Calculated properties

r2SCAN+D3(BJ) run on InTe (R-3m) finished: calculated density = 5.574 g/cm3, mean nearest-neighbor separation = 2.812 angstrom, a-axis lattice constant = 4.325 angstrom, unit-cell parameter c = 26.75 angstrom, average distance from the In site to its 4 nearest neighbors = 2.830 angstrom; vs measured: InTe (I4/mcm): density 6.29 g/cm³ (298 K)
r²SCAN run on HfTaAg (P4/nmm) finished: calculated density = 13.74 g/cm3, mean nearest-neighbor separation = 2.865 angstrom, a-axis lattice constant = 3.412 angstrom, unit-cell parameter c = 9.699 angstrom, average distance from the Ta site to its 14 nearest neighbors = 3.100 angstrom
r²SCAN run on YRu2Ga2C (P4/mmm) finished: calculated density = 8.038 g/cm3, mean nearest-neighbor separation = 2.282 angstrom, a-axis lattice constant = 4.074 angstrom, unit-cell parameter c = 5.508 angstrom, average distance from the Ru site to its 2 nearest neighbors = 2.037 angstrom
r²SCAN run on Hg4MgSe2Te3 (Imm2) finished: calculated density = 6.991 g/cm3, mean nearest-neighbor separation = 2.739 angstrom, a-axis lattice constant = 4.539 angstrom, length of lattice vector b = 4.546 angstrom, unit-cell parameter c = 31.48 angstrom, average distance from the Mg site to its 4 nearest neighbors = 2.697 angstrom
GGA-PBEsol run on K3BrCl2F6 (C2/m) finished: calculated density = 2.336 g/cm3, mean nearest-neighbor separation = 2.093 angstrom, a-axis lattice constant = 7.497 angstrom, length of lattice vector b = 12.92 angstrom, unit-cell parameter c = 5.786 angstrom, angle between the a and c axes of the conventional cell = 104.2 degrees
r²SCAN run on Mg2ZnCd3Se2Te4 (C2) finished: calculated density = 4.971 g/cm3, mean nearest-neighbor separation = 2.657 angstrom, a-axis lattice constant = 6.319 angstrom, length of lattice vector b = 18.73 angstrom, unit-cell parameter c = 6.320 angstrom, angle between the a and c axes of the conventional cell = 90.06 degrees
r²SCAN run on AgNi2InSb (P3m1) finished: calculated density = 9.021 g/cm3, mean nearest-neighbor separation = 2.605 angstrom, a-axis lattice constant = 4.232 angstrom, unit-cell parameter c = 5.480 angstrom, average distance from the Ag site to its 11 nearest neighbors = 2.870 angstrom
GGA-PBEsol run on Ge6STe5 (C2/m) finished: calculated density = 6.234 g/cm3, mean nearest-neighbor separation = 2.854 angstrom, a-axis lattice constant = 21.31 angstrom, length of lattice vector b = 4.117 angstrom, unit-cell parameter c = 7.121 angstrom, angle between the a and c axes of the conventional cell = 109.5 degrees